{"compound": "Au₂Cu₃Pt", "space_group": "C2/m, monoclinic", "system": "neutral Pt_Au defect (site 2 of 3), 36-atom cell, chemical potentials of the pure elements", "method": "r²SCAN-L", "remark": "doubtful: it includes the strain energy of another functional's geometry", "energy of formation [eV]": -0.35}
{"compound": "S₃Zr", "system": "Cl_S defect (3-fold site) in a sheet, with 8.33% chlorine", "method": "HSEsol", "remark": "doubtful", "work function [eV]": 5.93}
{"compound": "CrSi₂ (010)", "space_group": "Fddd, orthorhombic", "system": "9.5 Å thin film", "method": "DFT-LDA", "remark": "doubtful: it includes the strain energy of another functional's geometry", "surface energy γ [J/m^2]": 2.45}
{"compound": "AuHS", "space_group": "Aem2, orthorhombic", "system": "2D sheet, 3-layer stack", "method": "rVV10", "cleaving energy [J/m^2]": 0.44}
{"compound": "ordered Ta₀.₂₅Nb₀.₇₅O₂ (001)", "space_group": "Immm, orthorhombic", "system": "7.0 Å thin film", "method": "MACE-MPA-0 (machine-learned potential)", "surface energy γ [J/m^2]": 0.80}
{"compound": "ClSbSe", "space_group": "P6₃mc, hexagonal", "system": "2D sheet, 3-layer stack", "method": "GW (G₀W₀@HSE06)", "remark": "doubtful", "theoretical lowest direct bandgap [eV]": 1.174}
{"compound": "NiY₂Zn", "space_group": "Fm3̄m, cubic", "method": "HSEsol", "incompressibility [GPa]": 79}
{"compound": "Ba₄I₅P", "space_group": "P1̄, triclinic", "system": "Te_I defect (site 3 of 3), on 1 of 15 sublattice sites", "method": "r2SCAN meta-GGA", "total spin magnetic moment of the cell [μB]": 1}
{"compound": "FeGaNbNi", "space_group": "I4̄m2, tetragonal", "system": "neutral Fe_Nb defect, supercell of 32 atoms", "method": "r²SCAN+rVV10", "spin polarisation in the vicinity of the Fermi level [%]": -9.15, "largest on-site spin moment [μB]": 2.790}
{"compound": "AgAuIn₅Ni₅", "space_group": "Cm, monoclinic", "system": "Pt_Ni defect (site 1 of 3), on 1 of 15 sublattice sites", "method": "r²SCAN+rVV10", "substitutional energy [eV]": -0.70}
{"compound": "Ti4InBiN2", "space_group": "P-6m2", "method": "r2SCAN meta-GGA", "DOS near EF (about ±0.2 eV) [states/eV per atom]": 0.634}
{"compound": "ordered Ga₀.₈Al₀.₂P₀.₂Sb₀.₈ (112̄0)", "space_group": "R3m, rhombohedral", "system": "4.2 Å thin film", "method": "HSE06 hybrid DFT", "theoretical lowest direct bandgap [eV]": 2.068}
{"compound": "NiPt", "space_group": "I41/amd", "method": "PBEsol+DMFT", "largest persistent d-electron local moment in the paramagnet [μB]": 0.295, "largest instantaneous d-shell magnetic moment [μB]": 1.056, "quasiparticle mass enhancement factor m*/mb": 1.558}
{"compound": "Chevrel-phase Mo₆S₈Tl", "method": "r2SCAN meta-GGA", "cell parameter a [Å]": 9.312, "unit-cell edge length c [Å]": 11.71}
{"compound": "PtSe₁₀Sn₄", "space_group": "P3̄m1, trigonal", "system": "neutral V_Sn defect (site 1 of 2), 45-atom cell, chemical potentials of the pure elements", "method": "r²SCAN+rVV10", "remark": "doubtful: the cell's symmetry or starting geometry may have kept it from a lower structure", "energy of formation [eV]": 5.38}
{"compound": "HNa₃Te", "space_group": "Pm3̄m, cubic", "system": "neutral V_Te defect, supercell of 40 atoms", "method": "HSEsol", "theoretical largest spacing between adjacent energy levels near the Fermi level [eV]": 1.358, "theoretical E_LUMO − E_HOMO [eV]": 0.984}
{"compound": "CsTaSBr4", "space_group": "C2", "system": "(100) surface, 11.3 Å film", "method": "HSE06 hybrid DFT", "theoretical bandgap [eV]": 3.08}
{"compound": "Nb₅Si₃", "space_group": "Fmmm, orthorhombic", "system": "Li_Si defect (site 2 of 3), on 1 of 12 sublattice sites", "method": "HSE06 hybrid DFT", "remark": "doubtful", "substitutional energy [eV]": 2.68}
{"compound": "Mg3Sn5O8", "space_group": "Cmm2", "system": "sheet, 1 layer", "method": "rev-vdW-DF2", "theoretical bandgap [eV]": 2.01}
{"compound": "Au₂BaGaSi (100)", "space_group": "P4/nmm, tetragonal", "system": "9.1 Å thin film", "method": "DFT (PBEsol)", "remark": "doubtful", "DOS near EF (about ±0.2 eV) [states/eV per atom]": 0.509}
{"compound": "O₆Pb₂RuTi", "space_group": "Pm, monoclinic", "method": "SCAN+rVV10", "formation energy per atom [eV atom⁻¹]": -1.81}
{"compound": "CuPt₃ (101̄0)", "space_group": "R3̄m, rhombohedral", "system": "4.7 Å thin film", "method": "r2SCAN meta-GGA", "work function [eV]": 5.66}
{"compound": "MgTiNi", "space_group": "P4/nmm", "system": "(100) surface, 6.0 Å film", "method": "r2SCAN meta-GGA", "work function [eV]": 3.67}
{"compound": "GaIrZr₄", "space_group": "I422, tetragonal", "system": "neutral V_Ga defect, 24-atom cell, chemical potentials of the pure elements", "method": "MS-PBEl", "remark": "doubtful: it includes the strain energy of another functional's geometry", "energy of formation [eV]": 2.77}
{"compound": "InPd₂RhSn₂Y₃", "space_group": "Amm2, orthorhombic", "method": "HSE06 hybrid DFT", "DOS near EF (about ±0.2 eV) [states/eV per atom]": 0.377}
{"compound": "CrIr₃ (0001)", "space_group": "P6₃/mmc, hexagonal", "system": "4.3 Å thin film", "method": "vdW-DF-C09", "work function [eV]": 4.87}
{"compound": "LuS₂Tl", "space_group": "R3̄m, rhombohedral", "method": "WC", "theoretical largest spacing between adjacent energy levels near the Fermi level [eV]": 1.053, "theoretical E_LUMO − E_HOMO [eV]": 1.053}
{"compound": "Ge₆Nb₂V", "space_group": "C222, orthorhombic", "method": "PET-OMat-S (machine-learned potential)", "incompressibility [GPa]": 139}
{"compound": "Cu₆InZn₆", "space_group": "C2/m, monoclinic", "system": "neutral V_Zn defect (site 1 of 3), 26-atom cell, chemical potentials of the pure elements", "method": "HSE06 hybrid DFT", "remark": "doubtful: it includes the strain energy of another functional's geometry", "energy of formation [eV]": 0.77}
{"compound": "Ta5Mo4", "space_group": "I4/mmm", "system": "(110) surface, 20.4 Å film", "method": "r²SCAN+SOC", "work function [eV]": 4.77}
{"compound": "O₃PRb (001)", "space_group": "P2₁/c, monoclinic", "system": "12.0 Å thin film", "method": "r²SCAN+D3(BJ)-ATM", "theoretical bandgap [eV]": 5.84}
{"compound": "GaRhSe₃", "system": "neutral V_Ga defect in a sheet, supercell of 20 atoms", "method": "r2SCAN meta-GGA", "total spin magnetic moment of the cell [μB]": 1, "largest on-site spin moment [μB]": 0.328}